Computed values

| formula | symmetry | case | functional | E_vac − EF [eV] |
|---|---|---|---|---|
| La4AsS3 | I4/mmm | (001) surface, ending in La2AsS over La2S2 | r2SCAN+rVV10 | 2.71 |
| Co2ZrAl | Fm-3m | (100) surface, outermost layer 2 Co, subsurface ZrAl | r²SCAN | 4.30 |
| YbSe2 | P4/nmm | (111) surface, outermost layer Yb, subsurface Se | r²SCAN | 4.80 |
| Ca5Si3 | I4/mcm | (101) surface, ending in Ca over Si, Ca, Si, Ca and Si | r²SCAN | 3.31 |
| NbCrGe | P-62m | (10-10) surface, outermost layer Nb, subsurface Ge | r²SCAN | 4.10 |
| CaLa2Se3 | P-3m1 | (10-10) surface, outermost layer half a plane of CaSe, subsurface LaSe | r2SCAN+rVV10 | 3.28 |
| BaPt2Sb2 | C2/m | (001) surface, ending in half a plane of Ba over Sb | r²SCAN | 1.86 |
| Ca3TaO6 | R-3 | (10-11) surface, outermost layer CaO2, subsurface Ta | r²SCAN | 4.99 |
| Ba3Sc2TaO9 | P-3m1 | (01-11) surface, outermost layer Ba3O3, subsurface Sc2TaO6 | r²SCAN | 3.76 |
| GaVO2 | R-3m | (01-12) surface, outermost layer O, subsurface GaV | r²SCAN | 3.92 |
| LiSmGe | P-62m | (10-10) surface, outermost layer Li, subsurface LiSmGe | r²SCAN | 2.71 |
| CoNb4S8 | P63/mmc | (10-11) surface, outermost layer 2 S, subsurface Co, 2 S, 2 S and 4 Nb | r²SCAN | 5.76 |